First-principles data

| Formula | Space group | System | Method | Remark | Result |
|---|---|---|---|---|---|
| α-Al2O3 | - | Ru(i) defect, total magnetization (μB): 1 for q = +3, 0 for q = +2, metastable minimum for q = +2 | DFT-HSE06 | such barriers missed their lab check, and real ones can be far lower | hole capture barrier from Marcus theory (initial charge state +2) 0.37 eV |
| monoclinic HfO2 | P2_1/c, #14 | Ba(Hf) defect, total magnetization (μB): 0 for q = 0, 1 for q = -1 | DFT-r2SCAN | one charge is never the lowest (negative U); the host also self-traps holes; from an extrapolated curve; such barriers missed their lab check, and real ones can be far lower | hole capture barrier from Marcus theory (initial charge state -1) 0.40 eV |
| ZnGaInO4 | P2/m, #10 | N(i) defect, ordered cations, spin moment of 0 μB in the +3 charge state and 1 μB in the +2 charge state | DFT-HSE06 | an unsure charge correction; such barriers missed their lab check, and real ones can be far lower | electron capture barrier from Marcus theory (initial charge state +3) 0.07 eV; ΔEb for hole capture, q = +2 (classical, from potential energy curves along the configuration coordinate) 0.04 eV; hole capture barrier from Marcus theory (initial charge state +2) 0.04 eV |
| zincblende SiGe | F-43m, #216 | Se(Si) defect, atomically ordered alloy, net magnetization 1 μB/cell (q = +1), 0 μB/cell (q = 0) | DFT-r2SCAN | such barriers missed their lab check, and real ones can be far lower | electron capture barrier from Marcus theory (initial charge state +1) 0.61 eV; ΔEb for hole capture, q = 0 (classical, from potential energy curves along the configuration coordinate) 2.46 eV |